{"compound": "MgCdPb2O4", "space_group": "Pmm2", "method": "SevenNet-0+D3(BJ) (machine-learned potential)", "remark": "doubtful: it relaxed to a cell whose proportions differ from the given one's by over 8%", "lowest q = 0 optical phonon frequency ν_opt (minus sign if imaginary) [cm⁻¹]": 53.41}